First-principles data

dissociative ionization of gaseous ZrO by electron impact to give Zr + O⁺ + 2 e⁻; r2SCAN-D4//ωB97X-D3(BJ) (remark: not checked against measurements; a ground state's spin is unsure; an atom's spin-orbit lowering may be too small); 0 K thermochemical threshold energy: 21.64 eV